Calculated properties

## CuAlSTe in I212121, Cd substituting for Al, 1 in 8
DFT-LDA results
remark: doubtful: it includes the strain energy of another functional's geometry
substitution energy: 1.03 eV

## In8As3Sb5 in R3m, neutral In vacancy (site 2 of 8), pure-element reservoirs, 48-atom supercell
PET-OMat-S (machine-learned potential) results
formation energy: 1.99 eV